Computed values

## sapphire (aluminum oxide), H_i-Ge_Al
PBE0 results
pair binding energy for Ge_Al[+1] + H_i[+1] -> (Ge_Al–H_i)[+2] (positive if bound): -0.42 eV
pair binding energy for Ge_Al[+1] + H_i[-1] -> (Ge_Al–H_i)[0] (positive if bound): 1.40 eV
pair binding energy for Ge_Al[0] + H_i[-1] -> (Ge_Al–H_i)[-1] (positive if bound): 1.54 eV
pair binding energy for Ge_Al[-1] + H_i[-1] -> (Ge_Al–H_i)[-2] (positive if bound): 0.78 eV

## Ca4PdN2 [Cmcm], self-trapped electron polaron
r²SCAN results
remark: no self-trapped carrier was found
E_ST: 0.00 eV

## yttrium molybdate (Y2Mo3O12) [P-421m], Mo_Y center
HSE results
(+3/+2) thermodynamic transition level above the valence band edge: 1.00 eV
(+3/+2) thermodynamic transition level below the conduction band edge: 4.03 eV
(+2/+1) thermodynamic transition level above the valence band edge: 1.83 eV
(+2/+1) thermodynamic transition level below the conduction band edge: 3.19 eV
(+1/0) thermodynamic transition level above the valence band edge: 3.75 eV
(+1/0) thermodynamic transition level below the conduction band edge: 1.28 eV

## In2Si1.8Ge0.2O7 [C2/m], substitutionally disordered alloy
r²SCAN results
average silicon–oxygen nearest-neighbour (NN) separation: 1.63 angstrom
average germanium–oxygen nearest-neighbour (NN) separation: 1.73 angstrom

## gamma-tellurium dioxide, Al_Te center, in the growth that favours it most
r2SCAN with HSE06 band edges results
remark: further charges may be stable
formation energy in the -1 charge state with the Fermi level at the valence band maximum: 3.64 eV
formation energy in the -2 charge state with the Fermi level at the valence band maximum: 7.38 eV
formation energy in the -3 charge state with the Fermi level at the valence band maximum: 10.79 eV

## IrVO5 [C2/c]
r²SCAN results
V/N: 13.1 Å³/atom

## lanthanum fluoride selenide (LaSeF) [P63/mmc], (10-10)-oriented surface, terminated by F (out of LaF) over La (out of LaF) and 2 Se
r²SCAN results
azimuthally averaged tensile surface stress: 2.2 N/m

## MgCd4S5 [R3m], V_Cd center, site 3a at 0 0 0.8
r2SCAN+rVV10 with HSE06 band edges results
remark: further charges may be stable
no. of unpaired e⁻ (charge +2): 0.00
no. of unpaired e⁻ (charge 0): 0.00
no. of unpaired e⁻ (charge -1): 1
no. of unpaired e⁻ (charge -2): 0.00

## Co5Al4Si [P4/mmm], (001)-oriented surface, terminated by Al over Co, Al, Co, Al and Co
r²SCAN results
work function: 3.69 eV

## Sr2BN2F [Pnma], small hole polaron
r²SCAN results
E_ST: 0.23 eV
level position above the VBM: 0.87 eV
structural distortion energy ΔE_dist: 0.64 eV
hopping activation energy E_a: 0.07 eV

## YAB (YAl3(BO3)4) [R32], Si on Al's site
r2SCAN with HSE06 band edges results
full width at half maximum of the emission band at 300 K for hole capture at charge 0: 1.11 eV

## zinc-blende GaAs [F-43m], Ga on As's site next to a vacancy of As
r²SCAN results
remark: Ga_As–v_As(-3) can rearrange into a lower defect; Ga_As–v_As can rearrange into a lower defect
(-1/-3) thermodynamic transition level above the valence band edge: 0.97 eV

## monoclinic hafnia [P21/c], F_i-Sr_Hf
PBE0 results
remark: Sr_Hf–F_i can rearrange into a lower defect; F_i can rearrange into a lower defect
pair binding energy for Sr_Hf[-2] + F_i[-1] -> (Sr_Hf–F_i)[-3] (positive if bound): 0.36 eV

## pyrite-type CdS2, N_S center
r2SCAN with HSE06 band edges results
remark: further charges may be stable
(+1/-1) thermodynamic transition level above the valence band edge: 0.09 eV
(+1/-1) thermodynamic transition level below the conduction band edge: 2.11 eV

## gadolinium titanate (Gd2Ti2O7) [Cmc21], (100)-oriented surface, terminated by Gd2Ti2O7 over Gd2Ti2O7
r²SCAN results
surface energy per unit area: 1.29 J m⁻²

## magnesium silicon phosphide (MgSiP2) [Pna21], Si_i center, in the growth that favours it most
r2SCAN with HSE06 band edges results
formation energy in the +2 charge state with the Fermi level at the valence band maximum: 0.72 eV
formation energy in the +1 charge state with the Fermi level at the valence band maximum: 2.12 eV
formation energy in the -1 charge state with the Fermi level at the valence band maximum: 5.12 eV
formation energy in the -2 charge state with the Fermi level at the valence band maximum: 7.35 eV

## YMgTl [P-62m], (11-21) surface, ending in half a plane of MgTl over Y
r²SCAN results
work function: 3.66 eV

## beta-gallium(III) oxide [C2/m], Be_Ga-Be_Ga
HSE results
pair binding energy for E_F at midgap (positive if bound): -0.31 eV
pair binding energy for E_F at the CBM (positive if bound): -0.31 eV
pair binding energy for neutral pair from neutral constituents (positive if bound): 0.07 eV

## Ag2In2Se3S [C2], (110)-oriented surface, terminated by S over In, from the bulk band edges
HSE results
ionization potential: 6.22 eV

## C12H10Cl2CsN2O4 [P-1], V_H center, site 2i at 0.12 0.62 0.37
r2SCAN+rVV10 with HSE06 band edges results
no. of unpaired e⁻ (charge +1): 0.00
no. of unpaired e⁻ (charge 0): 1

## 2H-molybdenum disulphide [P63/mmc], F_S center, in the growth that favours it most
r2SCAN+rVV10 with HSE06 band edges results
remark: The perfect crystal gains by a distortion that a defect or a carrier set off in another calculation, so it is probably unstable at 0 K, and these numbers are for the undistorted form
formation energy in the +1 charge state with the Fermi level at the valence band maximum: 0.66 eV
formation energy in the 0 charge state with the Fermi level at the valence band maximum: 1.37 eV
formation energy in the -1 charge state with the Fermi level at the valence band maximum: 2.71 eV

## BaMoF6 [P-1], (1-10)-oriented surface, terminated by F over F and F, from the bulk band edges
r2SCAN+U results
EA: 5.09 eV

## BaPd(PO4)2 [C2/m], K_Ba center, in equilibrium with the phases into which the crystal would decompose
r2SCAN with HSE06 band edges results
remark: further charges may be stable
defect formation energy at mid-gap: 0.37 eV

## B82-Zr2Al, dilute limit of Si doping
r²SCAN results
remark: it replaces Al
ΔH_sol at saturation: 0.55 eV
solute relaxation volume: -5.2 Å³ per solute atom